First-principles data

Formula & Symmetry & Case & Functional & Volume [Å³ per atom] \\
\hline
Ba₃Ti₂ZrO₉ & Cmmm, no. 65 & (001)-plane biaxial strain: -2.4% & PET-OMat-S+D3(BJ) (machine-learned potential) & 13 \\